We ran r2SCAN on Ca4ZnFe3Si8O24 (space group P2) and found that its bulk modulus K is 117 GPa.

We ran r2SCAN on Mg1 N6 Zr5 (space group C2/m, #12) and found that its bulk modulus K is 245 GPa.

When Ca3 Ir2 Sn2 (space group Pbcm, #57) is calculated with r2SCAN+rVV10, the bulk modulus K is 71 GPa.

We ran r2SCAN on C3 Nb1 Zr2 (space group P-3m1, #164) and found that its bulk modulus K is 258 GPa.